formula  case  theory  remark  result
amorphous In-Zn oxide (In:Zn = 1:5)  O atom (bonded to 4 Zn at 1.93 to 2.04 Å), defect-free, quenched sample 1  r2SCAN with semicore states  such values missed their lab check; a learned potential made the glass  ¹⁷O NMR quadrupolar coupling parameter C_Q 3.00 MHz
amorphous 1:3:6 indium-gallium-zinc oxide  O atom (bonded to 4 Zn at 1.94 to 1.99 Å), defect-free, quenched sample 2  DFT (r2SCAN)  such values missed their lab check; a learned potential made the glass  ¹⁷O NMR quadrupolar coupling parameter C_Q 1.37 MHz; EFG asymmetry parameter η 0.76
amorphous 2:2:1 indium-gallium-zinc oxide  O atom (bonded to 3 In at 2.07 to 2.12 Å), defect-free, quenched sample 2  HSE06 on r2SCAN geometries  such values missed their lab check; a learned potential made the glass  ¹⁷O NMR quadrupolar coupling parameter C_Q 2.86 MHz
amorphous 2:1:3 indium-gallium-zinc oxide  O atom (bonded to 2 In, 1 Ga and 1 Zn; 3.10 Å from the defect) at an O vacancy holding one H (charge +1; as H on metal; the missing O was bonded to 2 In, 1 Ga and 1 Zn; nearest metals In at 2.1 Å, In at 2.3 Å, Ga at 2.3 Å, Zn at 3.0 Å and Zn at 3.4 Å)  HSE06 on r2SCAN geometries  such values missed their lab check; a learned potential made the glass  ¹⁷O NMR quadrupolar coupling parameter C_Q -1.76 MHz